At the DFT-r2SCAN level, LuGeSi (#63) (on the lattice of YGeSi) shows a mean density of states in a window of roughly ±0.2 eV centred on EF of 0.387 states/eV per atom, a Voigt–Reuss–Hill shear modulus of 45.99 GPa, an aggregate Young's modulus Y (VRH) of 110.8 GPa, a Voigt-Reuss-Hill Poisson ratio ν_VRH of 0.204, a longitudinal sound velocity vl (polycrystalline) of 4.117 km s⁻¹ and an isotropic aggregate VS of 2.510 km s⁻¹.
At the r2SCAN+rVV10 level, Nb8Ni (#69) (at 4 GPa) shows a mean density of states in a window of roughly ±0.2 eV centred on EF of 0.953 states/eV per atom.
At the DFT-PBEsol level, Ir2NbGe2 (#139) (on the lattice of Co2NbGe2) shows a mean density of states in a window of roughly ±0.2 eV centred on EF of 0.444 states/eV per atom.
According to MS2, Mg2HfPb (#123) (+6.75% shear strain between [100] and [001]) has a mean density of states in a window of roughly ±0.2 eV centred on EF of 0.462 states/eV per atom, an average Fermi velocity of 5.811 10⁵ m/s, an elastic strain energy of 15.64 meV/atom and a stress in shear of 3.487 GPa.
At the DFT-PBEsol level, In4NAs3 (#156) (+1% uniaxial strain along [0001]) shows a mean density of states in a window of roughly ±0.2 eV centred on EF of 0.111 states/eV per atom, an elastic strain energy of 0.801 meV/atom and a longitudinal stress in uniaxial tension (+) or compression (−) of 0.945 GPa.
At the r2SCAN+rVV10 level, CrSbBi (#12) (on the lattice of MoSbBi) shows a mean density of states in a window of roughly ±0.2 eV centred on EF of 0.714 states/eV per atom.
At the DFT-r2SCAN level, Rh5Au (P4/mmm) (on the lattice of Rh5Ni) shows a mean density of states in a window of roughly ±0.2 eV centred on EF of 1.141 states/eV per atom.
At the DFT-r2SCAN level, ordered Hf3Sn0.5Si0.5 (#200) shows a mean density of states in a window of roughly ±0.2 eV centred on EF of 1.122 states/eV per atom, a Voigt–Reuss–Hill shear modulus of 50.33 GPa, an aggregate Young's modulus Y (VRH) of 132.3 GPa, an elastic stiffness coefficient c11 of 234.2 GPa, an elastic stiffness coefficient c12 of 61.00 GPa and an elastic stiffness coefficient c44 of 34.42 GPa.
According to DFT-r2SCAN, CaLaIrAu (#38) (on the lattice of CaLaIrNi) has a mean density of states in a window of roughly ±0.2 eV centred on EF of 0.506 states/eV per atom and an average Fermi velocity of 4.545 10⁵ m/s.
At the rSCAN level, MgGeBi2 (#123) (remark: doubtful) shows a mean density of states in a window of roughly ±0.2 eV centred on EF of 0.470 states/eV per atom and an average Fermi velocity of 9.649 10⁵ m/s.
At the DFT-r2SCAN level, TiPd3 (#59) shows a mean density of states in a window of roughly ±0.2 eV centred on EF of 0.482 states/eV per atom.
At the BLYP level, NbCoPtAl (F-43m) shows a mean density of states in a window of roughly ±0.2 eV centred on EF of 0.905 states/eV per atom, an average Fermi velocity of 2.358 10⁵ m/s, a spin polarization P close to the Fermi level of -56.75 % and a largest atomic spin magnetic moment of 1.278 μB.